Computed values

Formula	Case	Functional	Remark	Result
F_O in a-InGaZnO₄ (cooling rate 270 K/ps)	at an O site with original Zn–O bonds of 1.87 and 1.98 Å and In–O bonds of 2.08 and 2.22 Å	DFT-r2SCAN	a learned potential made the glass; not checked against measurements; one site in one model	reaction energy Er for occupying the vacant O site from ½F₂ (charge state going from 0 to +1, electron chemical potential at the CBM, negative if downhill) -5.29 eV; reaction energy Er for occupying the vacant O site from ½F₂ (charge state going from +2 to +1, electron chemical potential at the CBM, negative if downhill) -5.46 eV
amorphous gallium zinc oxide (1:5 Ga:Zn) with one O replaced by Cl	at an O position whose bonds measured 1.80 and 1.82 Å to Ga and 1.96 Å to Zn before the defect was introduced	DFT-r2SCAN	a learned potential made the glass; not checked against measurements; one site in one model; includes a lasting rearrangement of the glass	reaction energy Er for occupying the vacant O site from ½Cl₂ (charge state going from 0 to +1, electron chemical potential at the CBM, negative if downhill) -2.44 eV; reaction energy Er for occupying the vacant O site from ½Cl₂ (charge state going from +2 to +1, electron chemical potential at the CBM, negative if downhill) -3.42 eV
a-InGaZnO (In:Ga:Zn = 2:1:1) with one O atom replaced by Cl	at an O position whose bonds measured 1.83 and 1.84 Å to Ga and 2.03 Å to Zn before the defect was introduced	DD-PBE0	a learned potential made the glass; not checked against measurements; one site in one model	reaction energy Er for occupying the vacant O site from ½Cl₂ (charge state going from 0 to +1, electron chemical potential at the CBM, negative if downhill) -1.32 eV; reaction energy Er for occupying the vacant O site from ½Cl₂ (charge state going from +2 to +1, electron chemical potential at the CBM, negative if downhill) -1.26 eV
amorphous gallium zinc oxide (1:1 Ga:Zn) with one O replaced by N	at an O position whose bonds measured 1.85 and 1.89 Å to Ga and 1.97 Å to Zn before the defect was introduced	DFT-HSE06	a learned potential made the glass; not checked against measurements, and a related check on crystals missed; one site in one model; includes a lasting rearrangement of the glass	reaction energy Er for occupying the vacant O site from ½N₂ (charge state going from 0 to -1, electron chemical potential at the CBM, negative if downhill) -0.94 eV; reaction energy Er for occupying the vacant O site from ½N₂ (charge state going from +2 to -1, electron chemical potential at the CBM, negative if downhill) -1.33 eV
N on O's site in amorphous In-Ga oxide (In:Ga = 1:5)	mean over sites	HISS	a learned potential made the glass; not checked against measurements, and a related check on crystals missed	reaction energy Er for occupying the vacant O site from ½N₂ (charge state going from 0 to -1, electron chemical potential at the CBM, negative if downhill) -1.16 eV
amorphous indium zinc oxide (1:1 In:Zn) with one O replaced by F	oxygen site, original nearest neighbors: Zn 1.97 Å, In 2.17 Å, In 2.17 Å, In 2.22 Å	HISS	a learned potential made the glass; not checked against measurements; one site in one model	reaction energy Er for occupying the vacant O site from ½F₂ (charge state going from +2 to +1, electron chemical potential at the CBM, negative if downhill) -5.95 eV
amorphous indium gallium oxide (2:1 In:Ga) with one O replaced by Cl	at an O site with original Ga–O bonds of 1.87 and 1.89 Å and In–O bonds of 2.41 and 2.47 Å	HISS	a learned potential made the glass; not checked against measurements; one site in one model; includes a lasting rearrangement of the glass	reaction energy Er for occupying the vacant O site from ½Cl₂ (charge state going from 0 to +1, electron chemical potential at the CBM, negative if downhill) -2.51 eV; reaction energy Er for occupying the vacant O site from ½Cl₂ (charge state going from +2 to +1, electron chemical potential at the CBM, negative if downhill) -2.66 eV
amorphous gallium zinc oxide (2:1 Ga:Zn) with one O replaced by F	at an O position whose bonds measured 1.83 and 1.84 Å to Ga and 2.02 Å to Zn before the defect was introduced	DD-PBE0	a learned potential made the glass; not checked against measurements; one site in one model	reaction energy Er for occupying the vacant O site from ½F₂ (charge state going from 0 to +1, electron chemical potential at the CBM, negative if downhill) -3.50 eV; reaction energy Er for occupying the vacant O site from ½F₂ (charge state going from +2 to +1, electron chemical potential at the CBM, negative if downhill) -6.03 eV